DFT results

## Ge at the Σ13 (431)[-111] symmetric tilt grain boundary in bcc Mo, Γ = 1/1.01 atoms/nm²
RPBE results
remark: only its sign in r2SCAN was checked against measurements
ΔW$_{sep}$ per solute atom (Rice-Wang), solute at the most stable site of either fracture surface, negative for embrittlement: -1.32 eV

## silver at the Σ5 (001) twist grain boundary in face-centered cubic copper, Γ = 1/0.64 atoms/nm²
PBEsol results
remark: only its sign in r2SCAN was checked against measurements
ΔW$_{sep}$ per solute atom (Rice-Wang), solute at the most stable site of either fracture surface, negative for embrittlement: -0.17 eV